DFT results

| formula | symmetry | case | functional | result |
|---|---|---|---|---|
| CdBa₂O₃ | C2/c, #15 | - | HSE06 | calculated least direct gap 3.46 eV; calculated band gap with spin-orbit coupling 3.45 eV |
| (10-1) WCd₈Hg₃Te₁₂ surface | P1, #1 | - | r²SCAN+rVV10 | surface energy 0.3 J/m2 |
| Nb₈Ti₈ScSb₇O₄₈ | P1, #1 | - | r²SCANh | magnetic moment 0.0 μB/atom |
| HgBi₂Se₄ | C2/m, #12 | - | r²SCAN+rVV10 | formation energy -0.4 eV/atom |
| Cu₃Pt₄ | R-3m, #166 | - | r²SCAN+rVV10, for its lowest face | surface energy 1.46 J/m²; work function 5.77 eV |
| CuGeO₃ (copper germanate) | P-1, #2 | (001) slab | r²SCAN+U+rVV10 | ionization potential 7.0 eV |
| Ta3V7Si6 | Cm | - | PBEsol | magnetic moment 0.0 μB/atom |
| (11-1) HgIr₂Tb₂ surface | C2/c, #15 | - | PBEsol | work function 3.6 eV |